{"compound": "Na3BO3", "space_group": "Cmc21", "method": "PBEsol", "remark": "without LO-TO splitting", "highest zone-center phonon frequency [cm⁻¹]": 1242}